First-principles data

HSE06 gives an N atom (bonded to 4 Ga at 1.94 to 1.96 Å; 6.2 Å into the GaN from the interface at the N face (000-1) of GaN) in a stack of coherently strained Al0.25Ga0.75N on GaN(0001) (remark: one small model of the interface; the alloy is an ordered stand-in) an intrinsic-atomic-orbital (IAO) charge of N (ground state) of -0.85 e. HSE06 predicts that an added N atom (bonded to 3 Si at 1.78 to 1.79 Å; 4.0 Å into the 4H-SiC from the interface at the Si face (0001) of 4H-SiC) at a C vacancy with 3 N in place of 3 Si beside it (charge +3; 3.7 Å into the 4H-SiC from the interface at the Si face (0001) of 4H-SiC) in a stack of SiO2 on the polar planes of SiC (4H polytype) (remark: one small model of the interface; includes a wider rearrangement of the stack; atoms move off their sites) has an intrinsic-atomic-orbital (IAO) charge of N (ground state) of -1.02 e.